Computed values

Crystal	Space group	Theory	Result
MnRhCoGa	F$\bar{4}$3m	SevenNet-l3i5 (machine-learned potential)	arithmetic mean of the Voigt and Reuss shear moduli 22.93 GPa; Hill-averaged Young's modulus 65.55 GPa; c$_{11}$ 160.1 GPa; c$_{12}$ 152.2 GPa; c$_{44}$ 58.86 GPa; Poisson's ratio (Voigt–Reuss–Hill average) 0.429
Zn4SSeTe2	I-4	DFT (PBEsol)	hole eff. mass (directional harmonic avg.) 0.253 mₑ
WPt	Pmma	WC	density of electronic states g(E) within roughly 0.4 eV on either side of the Fermi level 0.616 states/eV per atom
LaCmBr$_6$	P$\bar{6}$	MVS	net magnetic moment μ 0.88 μB per atom